Computed values

Task: estimate the r²SCAN+U result for Bi2CoO6 in P321.
Answer: net magnetization 0.00 μB/atom